Tm15S22 in C2/m | r2SCAN meta-GGA | formation energy from the elements: -2.4 eV per atom
sodium hexachloroplumbate(IV) (Na2PbCl6) in R-3, No. 148 | r2SCAN+rVV10 | electron density-of-states effective mass: 1.6 m₀ | NC (300 K): 5e+19 per cm³ | energy of the next conduction band above the lowest one: 4.70 eV | effective mass (holes): 2.8 m₀ | density of states effective mass of holes: 5.8 m₀ | effective density of states in the valence band at room temperature: 3.5e+20 per cm³
lithium chromium nitride Li7CrN4 in P42/nmc, No. 137 | r2SCAN shifted to the HSE06 gap | calculated E_onset − Eg: 1.04 eV | absorption threshold for vertical transitions at α = 10 μm⁻¹: 3.26 eV | α_direct at λ = 589 nm: 0.74 per μm | ideal solar cell efficiency for a 0.5 μm thick absorber with direct absorption only: 9.8 %
Na3Cu2IrO6 in C2/m | r2SCAN meta-GGA | energy above the convex hull: 33 meV/atom | cohesive energy Ec: 4.13 eV per atom | theoretical density: 6.40 g cm⁻³ | E_form (SOC): -1.207 eV per atom | cohesive energy per atom with spin-orbit coupling (SOC): 4.08 eV per atom
magnesium nickel arsenide MgNi3As2 in C2/m, No. 12 | r2SCAN meta-GGA | g(EF): 0.57 per eV per atom
MgAs2O4 in P42/mbc | r2SCAN meta-GGA | stiffness matrix element C11: 78.7 GPa | stiffness matrix element C12: 65.7 GPa | stiffness matrix element C13: 29.6 GPa | stiffness matrix element C33: 172 GPa | stiffness matrix element C44: 42.4 GPa | stiffness matrix element C66: 55.3 GPa
C9H7ClN2 in P-1, No. 2 | r2SCAN+rVV10 | EFG Vzz (Cl): 33.6 ×10²¹ V/m² | chlorine electric field gradient (EFG) asymmetry parameter: 0.20 | abs(CQ) for Cl: 66.4 MHz | position of the highest-frequency peak in the chlorine NQR spectrum: 33.4 MHz
Al2 Co1 Cr1 Ir2 V2 in P-4m2, No. 115 | r2SCAN meta-GGA | abs(CQ) for Cr: 2.03 MHz | position of the highest-frequency peak in the chromium NQR spectrum: 1.01 MHz | EFG Vzz (Co): 0.19 ×10²¹ V/m² | cobalt electric field gradient (EFG) asymmetry parameter: 0.00 | abs(CQ) for Co: 1.91 MHz | position of the highest-frequency peak in the cobalt NQR spectrum: 0.409 MHz
La2CuAuAl6 intermetallic in P4mm, No. 99 | r2SCAN meta-GGA | average QTAIM atomic volume of La: 22.8 Å³ | average QTAIM atomic volume of Cu: 25.9 Å³ | average QTAIM atomic volume of Au: 35.1 Å³ | average QTAIM atomic volume of Al: 15.9 Å³
nickel tin arsenide Ni6SnAs in P4/mmm, No. 123 | r2SCAN meta-GGA | mean atomic volume: 12 Å3/atom
Pd5Cu2Sn in I4/mmm | r2SCAN meta-GGA | mean atomic volume: 15 Å3/atom
LiHoPtSn intermetallic in F-43m, No. 216 | r2SCAN meta-GGA | Sn 5p electron count per atom (filled states): 3.2 | mean energy of the filled tin 5p states measured from the valence band edge: -2.94 eV
Zr3Ni intermetallic in P4/mmm, No. 123 | r2SCAN meta-GGA | Zr 4d electron count per atom (filled states): 3.1 | Zr 4d-band center vs. EF (occupied states): -1.62 eV | Ni 3d electron count per atom (filled states): 8.8 | Ni 3d-band center vs. EF (occupied states): -2.16 eV
palladium copper antimonide Pd4CuSb in Cmmm, No. 65 | r2SCAN meta-GGA | mean ε2 over 800–2500 nm (interband only, no Drude term): 26
TiBr4 in P21/c | r2SCAN+rVV10 | closest Ti–Br contact distance: 2.32 angstrom
MnNiPdAl in F-43m | r2SCAN meta-GGA | interband ε2 at 0.5 eV: 11 | interband ε2 at 0.75 eV: 7.3 | interband ε2 at 1 eV: 9.8 | interband ε2 at 1.25 eV: 9.0 | interband ε2 at 1.5 eV: 6.0 | interband ε2 at 2 eV: 9.9
γ-barium aluminum pentafluoride in P21, No. 4 | r2SCAN meta-GGA | K0: 61 GPa
F6 I1 Rb1 in R-3, No. 148 | r2SCAN meta-GGA | formation energy from the elements: -2.0 eV per atom
yttrium bismuth indium oxide YBi2InO6 in P21/c, No. 14 | r2SCAN shifted to the HSE06 gap with spin–orbit coupling | absorption threshold for vertical transitions at α = 1 μm⁻¹: 3.65 eV | calculated E_onset − Eg: 0.02 eV | absorption threshold for vertical transitions at α = 10 μm⁻¹: 3.92 eV | α_direct at λ = 589 nm: 0.00 per μm | ideal solar cell efficiency for a 0.5 μm thick absorber with direct absorption only: 0.7 %
strontium platinum osmium oxide SrPtOsO6 in P312, No. 149 | r2SCAN meta-GGA | mean atomic volume: 14 Å3/atom
SnC5ONH4SCl in P-1, No. 2 | r2SCAN+rVV10 | EFG Vzz (N): 5.90 ×10²¹ V/m² | nitrogen electric field gradient (EFG) asymmetry parameter: 0.68 | abs(CQ) for N: 2.91 MHz | position of the highest-frequency peak in the nitrogen NQR spectrum: 2.68 MHz | EFG Vzz (Sn): -24.8 ×10²¹ V/m² | tin electric field gradient (EFG) asymmetry parameter: 0.36
Cu1 F1 O2 Sr2 in R-3m, No. 166 | r2SCAN meta-GGA | modulus of rigidity: 16.8 GPa | elastic modulus: 46.0 GPa | Poisson's ratio σ: 0.37 | theoretical density: 4.39 g cm⁻³ | inverse volume compressibility: 57.2 GPa | universal anisotropic index: 0.26
Cr4Rh4Pt5 intermetallic in I4/m, No. 87 | r2SCAN meta-GGA | Fermi-level DOS including spin-orbit effects: 0.93 per eV per atom | cohesive energy per atom with spin-orbit coupling (SOC): 4.93 eV per atom
La2Zn4AlSi3 in P-4m2 | r2SCAN meta-GGA | 5d-projected local density of states at the Fermi level per eV per lanthanum atom: 0.52 | 4f-projected local density of states at the Fermi level per eV per lanthanum atom: 0.12 | 3d-projected local density of states at the Fermi level per eV per zinc atom: 0.010 | 3p-projected local density of states at the Fermi level per eV per aluminum atom: 0.26 | 3p-projected local density of states at the Fermi level per eV per silicon atom: 0.14